Compound & Symmetry & Case & Theory & Remark & Result \\
\hline
OH on Se's site in free-standing monolayer GeSe (puckered) & - & - & dielectric-dependent range-separated hybrid r2SCAN & one charge is never the lowest in HSE06 (negative U); such values missed their lab check & (+1/0) CTL above the VBM 1.17 eV; (+1/0) CTL below the CBM 1.49 eV; (+1/0) charge transition level relative to the vacuum level -4.35 eV; (0/−1) CTL above the VBM 1.17 eV; (0/−1) CTL below the CBM 1.48 eV; (0/-1) charge transition level relative to the vacuum level -4.34 eV \\
Cu$_{2}$O & Pn$\bar{3}$m & substitutional vanadium on the copper site & r2SCAN with HSE06 band edges & spin-orbit coupling matters here, and is left out; less sure for a partly filled d or f shell; a charge may not be stable; this method missed its lab check & (+1/0) CTL above the VBM 1.33 eV; (+1/0) CTL below the CBM 0.70 eV; (0/−1) CTL above the VBM 1.41 eV; (0/−1) CTL below the CBM 0.62 eV \\